DFT results

Calculations on the gas-phase addition reaction of MoOCl$_{4}$ with CH$_{3}$OH giving Mo(CH$_{3}$O)(OH)Cl$_{4}$ with ωB97X-D3(BJ) yield a Hirshfeld charge on the Mo in the product of 0.83 e.
Calculations on the gas-phase addition reaction of MoO$_{2}$I$_{2}$ with N$_{2}$H$_{4}$ giving MoO(NH$_{2}$NH)(OH)I$_{2}$ with ωB97X-D3(BJ) yield a Hirshfeld charge on the Mo in the product of 0.73 e.
With ωB97X-D3(BJ), we obtain for the oxidative addition reaction MoI$_{4}$ + HCl → MoHClI$_{4}$ in the gas phase a Hirshfeld charge on the Mo in the product of 0.41 e.
With ωB97X-D3(BJ), we obtain for the gas-phase addition MoO2I2 + H2 → MoH(O)(OH)I2 a Hirshfeld charge on the Mo in the product of 0.70 e.